Simulation summary

MoRh2Al (P4/mmm, tetragonal) was studied in PBEsol, where its K_0 equals 253 GPa. CuSn (P21/m) was studied in PBEsol (remark: without LO-TO splitting), where its ω_max(Γ) equals 199 cm-1. Within LDA, MgSnSeO6 (P312, trigonal) is found to have a lowest zone-center optical phonon frequency (negative if imaginary) of 113.8 cm-1, a mean electronic dielectric constant ε_∞ of 3.922, a n_∞ (orientational average) of 1.980 and an optical anisotropy Δn (n_e − n_o) of -0.201. Within SevenNet-0 (machine-learned potential), MgSnS2 (R-3m, rhombohedral) (P = 2 GPa) is found to have an atomic volume of 20.4 Å^3/atom. Within r2SCAN, BaSr3Ni4Si4 (I4mm, tetragonal) (P = 1 GPa) is found to have a lowest zone-center optical phonon frequency (negative if imaginary) of 77.30 cm-1. Within r2SCAN, FrK2TaO4 (I-42m, tetragonal) is found to have an atomic volume of 22.0 Å^3/atom. Within SevenNet-l3i5 (machine-learned potential), Na2SnTeO6 (R3, rhombohedral) is found to have a K_0 of 67 GPa. Within LDA, D022 VPt3 (biaxial ε_∥ = +1%, (100) plane) is found to have a density of states within about 0.2 eV of the Fermi energy of 1.013 states/eV per atom, a mean carrier speed at the Fermi energy of 2.941 10⁵ m/s, a spin polarisation near the Fermi level of 17.49 % and a largest on-site spin moment of 0.371 μB. In the lab, unstrained VPt3 (phase not stated) shows an ordered moment of 1 μB (for V, 1.7 K, atomically ordered). Within G0W0+BSE, CaO2 (C2/c) (-1.5% biaxial strain in the (001) plane) is found to have an E_b^exc of the direct-exciton ground state of 1.905 eV and a 589 nm refractive index with excitonic contributions included of 1.823. Measurements on unstrained CaO2 (tetragonal, I4/mmm) find a refractive index of 1.895 (at 589 nm). In3Al4P4As3 (R3m, rhombohedral) (P = 3 GPa) was studied in PET-OMat-S (machine-learned potential) (remark: without LO-TO splitting), where its ω_max(Γ) equals 453 cm-1. HfTaW4 (Cmmm, orthorhombic) was studied in optB86b-vdW, where its atomic volume equals 16.9 Å^3/atom. ordered Sr0.5Ca0.5Te (R-3m, rhombohedral) was studied in HSE06, where its calculated band gap equals 2.39 eV. CsLiCdO2 (P3m1, trigonal) was studied in MACE-MPA-0 (machine-learned potential), where its formation enthalpy equals -1.32 eV/atom. Within rSCAN, Pt2IrAg (Pmmm, orthorhombic) is found to have a density of states within about 0.2 eV of the Fermi energy of 1.182 states/eV per atom and a mean carrier speed at the Fermi energy of 2.817 10⁵ m/s. Hf2RuPd (Fm-3m) was studied in WC, where its formation enthalpy equals -0.66 eV/atom. Within PBEsol, Zr2PdAu (P4/mmm, tetragonal) is found to have an atomic volume of 18.3 Å^3/atom. Cs2Li2HfSe4 (C222, orthorhombic) was studied in r2SCAN, where its atomic volume equals 32.1 Å^3/atom. ScNbS4 (P2/c, monoclinic) was studied in PBEsol, where its Hill-averaged shear modulus G_H equals 33.88 GPa, its VRH Young's modulus equals 85.84 GPa, its Poisson's ratio (Voigt–Reuss–Hill average) equals 0.267, its longitudinal sound velocity v_l (polycrystalline) equals 5.433 km/s, its v_t (polycrystal) equals 3.063 km/s and its Debye temperature derived from elastic moduli equals 371.3 K. Within HSE06, AuAl (Pnma, orthorhombic) is found to have a lowest zone-center optical phonon frequency (negative if imaginary) of 42.43 cm-1. B2NAs (P-4m2, tetragonal) (under uniaxial strain of -1.6% in the [001] direction) was studied in GFN1-xTB (tight binding), where its energy difference ΔE with respect to the unstrained lattice equals 2.597 meV atom⁻¹ and its applied uniaxial stress (σ > 0 for tension) equals -5.399 GPa. Within r2SCAN, In2Al2P3As (R3m, rhombohedral) (remark: without LO-TO splitting) is found to have an ω_max(Γ) of 443 cm-1. HfNbNi (Ima2) was studied in SCAN (remark: doubtful: it includes the strain energy of another functional's geometry), where its formation enthalpy equals -0.30 eV/atom. Pb4S3SeTe4 (P3m1, trigonal) was studied in r²SCAN+rVV10, where its density of states within about 0.4 eV of the Fermi energy equals 0.663 states/eV per atom. SrLaIr2P2 (P-3m1, trigonal) was studied in HSE06, where its elastic stiffness constant C33 equals 137.7 GPa, its elastic stiffness constant C44 equals 36.24 GPa, its Poisson's ratio (Voigt–Reuss–Hill average) equals 0.341, its longitudinal sound velocity v_l (polycrystalline) equals 4.390 km/s, its v_t (polycrystal) equals 2.156 km/s and its Debye temperature derived from elastic moduli equals 260.8 K.